Computed values

rev-vdW-DF2 predicts that the band of the Si-O stretch of OH bonded to Hf and Si (mixed with the motion of the slab's own bonds; one mode per cell) at the reacting site after the step O-HfCl3* + H2S → O-HfCl2(SH)* + HCl (earlier: HfCl4 binds at O-H and loses Cl as HCl) on (101) surface of α-cristobalite SiO₂ with 4.9 Q³ silanols/nm² (1.6 nm² surface cell) (remark: such values missed their lab check in r2SCAN+rVV10; the product may have lower forms) has a harmonic vibrational wavenumber ν̃ of 795 cm⁻¹.

DD-PBE0 on HSE06 geometries predicts that Mg at a substitutional site (Mg_Si) in diamond cubic elemental silicon (No. 227) (charge +1, spin 3/2, about Td symmetry, nucleus: Si with 4 Si at 2.35 to 2.36 Å, 5.93 Å from the atom with the most spin, mean of 12 alike) has a local spin population from Voronoi analysis of 0.035 electrons.

LAK on r2SCAN geometries predicts that an In atom (neighbours O at 2.00, 2.04, 2.13 and 2.15 Å; nearest metal Ga at 3.07 Å; 5.13 Å from the defect) at an O vacancy (charge +1; the missing O was bonded to 1 In and 2 Zn; nearest metals Zn at 2.1 Å, Zn at 2.2 Å, In at 2.2 Å, Zn at 3.5 Å and In at 5.0 Å) in amorphous InGaZnO4 of low density (5.24 g/cm³) (remark: a learned potential made the glass; this form is never the stable one in HSE06) has a s-projected atomic spin population (PAW sphere) of 0.004 electrons, a p-electron spin moment of the atom within its PAW sphere of 0.000 electrons and a local d spin magnetization in the PAW sphere of 0.001 electrons.

r2SCAN+rVV10 on rescaled rev-vdW-DF2 geometries predicts that atomic boron incorporated interstitially just below the (0001)-oriented Ru surface (energetically most favourable site 2.15–4.3 Å into the slab, at 1.7 B atoms per square nanometre) (remark: the same calculation in rev-vdW-DF2 missed its lab check on pure metals) has a boron absorption energy (gas reference: BH₃ minus 3/2 H₂, negative for exothermic uptake) of 0.23 eV and a ΔE vs. B(ads) of 1.38 eV.

DD-r2SCAN predicts that Te on the O site (Te_O) in monoclinic zirconium oxide (No. 14) (on O bonded to 3 Zr at 2.09 Å on average, magnetization 0 μB per cell at charge +2 and 1 μB per cell at charge +1, not the lowest-energy form at charge +1) (remark: it has rearranged away from the named sites; one charge is never the lowest (negative U)) has a mass-weighted structural difference ΔQ = (Σ m_i ΔR_i²)^½ between charge states +2 and +1 of 4.48 amu^½ Å and a largest shift in atomic position between the relaxed +2 and +1 charge states of 0.40 angstrom.

rev-vdW-DF2//r2SCAN+rVV10 gives initially bare Mo(100), after adsorbing 15.2 F per nm² (0.79 nm² cell) (remark: r2SCAN+rVV10 missed its lab check on level shifts; r2SCAN+rVV10's magnetism here may be an artefact) a Φ of 6.88 eV and a modification-induced work function change, ΔΦ of 2.52 eV.

ωB97M-V/SMD//B3LYP-D4 gives the aqueous cleavage of the Ge-Ge bond of GeH2F-GeH3 (a cluster model of germanium) by F⁻ (3 further explicit waters, etchant at 1 mol/L, direct path with no adduct) (remark: this method missed its lab check) a ΔE_el(separated reactants → reactant complex) of -27.0 kJ mol⁻¹, an electronic energy of the first transition state relative to the separated reactants (Ge-F forms, Ge-O forms and Ge-Ge breaks) of 70.2 kJ/mol, an electronic energy of the intermediate (bond cleaved, new group on the center) relative to the separated reactants of 47.4 kJ mol⁻¹, a relative electronic energy of TS2 (H transfer, separated reactants as zero) of 65.8 kJ mol⁻¹ and an electronic energy ΔE of the product complex referenced to the free reactants of -49.9 kJ mol⁻¹.

rev-vdW-DF2 gives atomic H adsorbed on Al-terminated θ-CuAl2(001) precovered with 6.8 CH3 per nm² (supercell area of 1.46 nm²) (remark: the surface itself rearranges) a nearest surface Al distance from adsorbate H of 1.67 angstrom.

LDA on r2SCAN+rVV10 geometries gives a freestanding HfO₂ membrane with (100) faces and 7 cation layers, derived from the antipolar orthorhombic Pbca polymorph (indices defined for lattice constants 10.0, 5.2, 5.0 Å, nothing adsorbed) (remark: not checked against measurements) a surface energy γ (mean of both faces) of 2.31 J/m^2, an energy above the bulk monoclinic (P21/c) polymorph of 571.6 meV per cation, an energy of the uncleaved crystal above the bulk monoclinic phase (space group P21/c) of 28.9 meV per cation and an absolute electrostatic potential energy difference between the vacuum regions on either side of the slab of 0.18 eV.

ωB97M-V/SMD//B3LYP-D4 predicts that the breaking of the Si-N bond by HF₂⁻(aq) in SiN_x modeled as the cluster SiF₃-NH₂ (1 M etchant, 3 more waters treated explicitly, associative channel) (remark: this method missed its lab check; no saddle was found, so a constrained structure stands in for it) has an electronic energy of transition state 1 (silicon–fluorine bond formation) referenced to the infinitely separated reactants of -25.2 kJ mol⁻¹.

ωB97M-V/SMD//B3LYP-D4 predicts that the intermediate in the aqueous cleavage of the Si-O bond of SiH2(OH)-OSiH3 (a cluster model of hydrogen silsesquioxane) by acid hydrolysis with H3O⁺ (3 further explicit waters, etchant at 1 mol/L, associative path; at this point: adduct) has a Wiberg bond order between the central Si and the leaving O of 0.39, a q_IAO(central Si) of 1.35 e and an IAO partial charge of the leaving oxygen atom of -0.85 e.

r2SCAN+rVV10//rev-vdW-DF2 gives the iridium (211) surface with adsorbed SiF (supercell area of 1.09 nm²) a coverage-dependent average formation energy per adsorbate, θ = 0.9 nm⁻², relative to HF, SiH₄ and H₂ in the gas phase of -4.48 eV, a coverage-dependent average formation energy per adsorbate, θ = 3.7 nm⁻², relative to HF, SiH₄ and H₂ in the gas phase of -4.23 eV, a coverage-dependent average formation energy per adsorbate, θ = 4.6 nm⁻², relative to HF, SiH₄ and H₂ in the gas phase of -4.05 eV, a coverage-dependent average formation energy per adsorbate, θ = 5.5 nm⁻², relative to HF, SiH₄ and H₂ in the gas phase of -3.94 eV, a coverage-dependent average formation energy per adsorbate, θ = 7.3 nm⁻², relative to HF, SiH₄ and H₂ in the gas phase of -3.74 eV and a coverage-dependent average formation energy per adsorbate, θ = 9.1 nm⁻², relative to HF, SiH₄ and H₂ in the gas phase of -3.52 eV.

rev-vdW-DF2 gives the reaction 2 Ru(C6H6)(chd)(g) + 6 SiH3Cl(g) → Ru2Si3(s) + 2 C6H6(g) + 3 SiCl2(g) + 6 C2H2(g) + 11 H2(g) (chd: 1,3-cyclohexadiene) (remark: this method missed its lab check, putting depositions too far uphill) a ZPE-uncorrected reaction energy (electronic energies only) of 12.56 eV, a reaction free energy at 200 °C with each gas at 1 bar of 1.83 eV, a reaction free energy at 300 °C with each gas at 1 bar of -0.11 eV and a reaction free energy at 400 °C with each gas at 1 bar of -2.07 eV.

scalar-relativistic r2SCAN predicts that an isolated pair of neutral Na and Se atoms (lowest electronic state found, positive if the Se end is positive) has an electric dipole moment μ(r = 0.2 Å) of -0.05 D, an electric dipole moment μ(r = 0.25 Å) of -0.80 D, an electric dipole moment μ(r = 0.3 Å) of -0.39 D, an electric dipole moment μ(r = 0.35 Å) of 0.29 D, an electric dipole moment μ(r = 0.4 Å) of 0.70 D and an electric dipole moment μ(r = 0.45 Å) of 0.75 D.

PBEsol gives Ni in an interstitial position (Niᵢ) in zinc-blende Si₀.₅Ge₀.₅ (atomically ordered alloy, minimum-energy site along the migration pathway) (remark: not checked against measurements) an algebraically smallest eigenvalue of P_ij, the elastic dipole tensor, in the 0 charge state (positive if the crystal expands) of 1.9 eV, an intermediate principal elastic dipole component, charge 0 (sign convention: positive = expansive) of 1.9 eV and a largest eigenvalue of the defect force-dipole tensor at charge 0 (positive when the defect expands the lattice) of 4.0 eV.

optB88-vdW//r2SCAN+rVV10 gives the reaction W(CO)6 → W(CO)5* + CO* on clean (110) surface of tungsten (surface cell area 1.13 nm²) (remark: not checked against measurements; other bonds change too) an energy of the adsorbed products relative to the separated reactants, with surface annealing of -4.89 eV.

B2GP-PLYP-D3(BJ)//ωB97X-D3(BJ) predicts that gaseous ReCl3⁻ (sextet, anion of: rhenium trichloride) (remark: a ground state's spin is unsure; the ion may have a lower form) has an electronic energy of the quartet relative to the sextet of 0.05 eV.

ωB97M-V//r2SCAN+rVV10 gives the reaction Al(HCOO)2* + HCOOH(g) → Al(HCOO)3* + H* (on O) at a top Al atom (originally bonded to 3 O) on clean amorphous Al₂O₃ surface (1.11 nm² supercell) (remark: not checked against measurements; one patch of a glass that a learned potential made) a reaction energy of the ligand's uptake of -1.56 eV.

r2SCAN+rVV10//rev-vdW-DF2 gives the reaction Ti(cyclo[CCHCHCHCH])(N(CH3)2)3* → Ti(N(CH3)2)3* + cyclo[CCHCHCHCH]* on Al-terminated Al3Ti(110) (remark: the same calculation in rev-vdW-DF2 missed its lab check; the barrier may be too low, as DFT didn't follow the whole path) a reaction barrier measured from the adsorbed reactant of 0.45 eV.